Simulation summary

[DFT-r2SCAN] C14 Laves phase Ru₂Lu: compression modulus = 190 GPa
[DFT-r2SCAN] CaB8O11(OH)4 in P21: elastic shear modulus = 28.5 GPa, Young's modulus E = 67.5 GPa, Poisson ratio = 0.18, volumetric mass density = 2.14 g/cc, bulk modulus −V(∂P/∂V) = 29.7 GPa, universal elastic anisotropy index = 3.8
[DFT-r2SCAN] Ba2AuGa3Sn4 in P-4m2: mean net atomic charge of Ba from Bader analysis = 1.30 e, mean net atomic charge of Au from Bader analysis = -0.97 e, mean net atomic charge of Ga from Bader analysis = -0.23 e, mean net atomic charge of Sn from Bader analysis = -0.23 e
[DFT-r2SCAN] orthorhombic IrNiFe₂ in Cmmm, #65: imaginary part of the interband dielectric function at 3 eV = 22, imaginary part of the interband dielectric function at 5 eV = 6.2